First-principles data

Within ωB97M-V/SMD//B3LYP-D4, Si(OSiH3)2(CH3)–OSiH3 + H2F3⁻(aq) (Si–O cleavage, low-k SiCOH cluster model) (3 additional explicit H₂O, etchant at 1 mol L⁻¹, associative reaction path) (remark: this method missed its lab check) is found to have a Gibbs energy of the intermediate relative to the separated reactants (adduct, 25 °C) of 53.7 kJ/mol.

inward nitrogen diffusion at PtSi(011) (Si-terminated) (in the b < a < c setting, N surface density 1.3 atoms/nm², from the most stable site in the top 2.37 Å to the most stable site 2.37 to 4.73 Å below the surface) was studied in BEEF-vdW on rescaled rev-vdW-DF2 geometries (remark: not checked against measurements; a whole plane shifted sideways, so it may depend on the slab's size), where its overall barrier (without zero-point energy) equals 1.33 eV.

Within r2SCAN, substitutional Ga on the Si site near the interface of SiO2 on the polar faces of Al0.25Ga0.75N (2.3 Å into the amorphous SiO2 from interface 1, the metal face, (0001), of Al0.25Ga0.75N against SiO2, at a site bonded to 4 O, Fermi level at the VBM of Al0.25Ga0.75N, against α-Ga and Si) (remark: one site in one model; includes a wider rearrangement of the stack; not checked against measurements) is found to have a formation energy (charge 0) of 5.41 eV.

Within HSE06 ΔSCF on r²SCAN geometries, Al on Hf's site next to La on Hf's site in HfZrO4 [Pc] (polar orthorhombic phase, Hf and Zr in alternate (001) planes, charge -2, atom: O with 2 Zr at 2.02 to 2.19 Å and 1 Hf at 2.05 Å, 2.9 Å from the defect) (remark: such values missed their lab check) is found to have a core-level O 1s binding-energy shift (relative to the same site in the perfect crystal) of -1.12 eV and a core-level O 1s binding-energy shift (relative to the mean over O's sites in the perfect crystal) of -0.87 eV.